Compound & Case & Method & Remark & Integrated IR absorption intensity per cell, summed over both in-plane polarisations [km/mol] \\
\hline
hydroxylated α-cristobalite SiO$_{2}$(101) (single silanols, 4.9 OH/nm²) & band of the rock of CH3 bonded to Al (mixed with the motion of the slab's own bonds; 2 modes per cell) at the reacting site after the step O-SiMe3* + AlMe2(OiPr) → O-AlMe(OiPr)* + SiMe4 (earlier: SiMe3(NMe2) binds at O-H and loses NMe2 as HNMe2), in-plane cell area of 1.6 nm² & PBEsol & not checked against measurements; the product may have lower forms; less sure, as it couples to atoms that were held; rough, from few k-points & 160 \\
β-Si$_{3}$N$_{4}$(0001) covered with NH$_{2}$ (6.0 nm⁻²) and NH (6.0 nm⁻²) & band of the rock of NH2 bonded to Hf and N (mixed with the twist of NH2 bonded to Hf and N; one mode per cell) at the reacting site after the step N-HfCl3* + N2H4 → N-HfCl2(NHNH2)* + HCl (earlier: HfCl4 binds at N-H and loses Cl as HCl), in-plane cell area of 1.5 nm² & PBEsol & not checked against measurements; the product may have lower forms; less sure, as it couples to atoms that were held; rough, from few k-points & 81 \\
otherwise H-passivated (110) surface of Si & band of the Ge-Si stretch of SiH2 bonded to C and Ge (one mode per cell) at the reacting site after the step SiH3CH3(g) → SiH2CH3* + H* (at two bonded surface atoms (bare Ge and bare Ge)), in-plane cell area of 1.3 nm² & PBEsol & not checked against measurements; the product may have lower forms; less sure, as it couples to atoms that were held; rough, from few k-points & 0.3 \\